| crystal | symmetry | functional | remark | magnetic moment per atom [μB/atom] |
|---|---|---|---|---|
| La3YNi2Ti2O12 | P-1 | r²SCAN | - | 0.00 |
| FeCo4Ni2CuB4 | Pm | r²SCAN | - | 0.00 |
| AuCu3-type YIn3 | Pm-3m | r²SCAN | - | 0.00 |
| MgZnO2 | Pna21 | r²SCAN | - | 0.00 |
| Ac3Os | P6322 | r²SCAN | - | 0.00 |
| CaLaAgSeS2 | Pnma | r²SCAN | - | 0.00 |
| NiW2Se4Cl2 | P-3m1 | r²SCAN+rVV10 | the magnetic order is undecided | 0.22 |
| CaMo6S8 | R-3 | r²SCAN | - | 0.00 |
| AlSb | F-43m | r²SCAN | - | 0.00 |
| KTlGa2Te3 | C2/m | r²SCAN+rVV10 | - | 0.00 |
| Cs2RbSrSiS4I | P21/c | r²SCAN | - | 0.00 |
| tin sesquioxide | R-3 | r²SCAN+rVV10 | - | 0.00 |
| stannite-type Cu2ZnSiTe4 | - | HSE | - | 0.00 |
| V2WC3 | P63/mmc | r²SCAN | - | 0.00 |
| LiTi3N4 | Pm-3m | r²SCAN | - | 0.00 |
| Be3AlPSe3 | Pmn21 | HSE | - | 0.00 |
| YAg3 | Pmmn | r²SCAN | - | 0.00 |
| Li2CoFeO4 | R-3m | r²SCAN+U | the magnetic order is undecided | 0.62 |
| YAg3S3 | R-3 | r²SCAN | - | 0.00 |
| Sc2Ti2N3 | C2/m | r²SCAN | - | 0.00 |
| CuB3SeS3 | Immm | r²SCAN | - | 0.00 |
| Ca4RhH12 | Im-3m | r²SCAN | - | 0.00 |
| Li3LaTi2Nb2O12 | Pn-3 | HSE | - | 0.00 |
| Cu2S | Pbcn | HSE | - | 0.00 |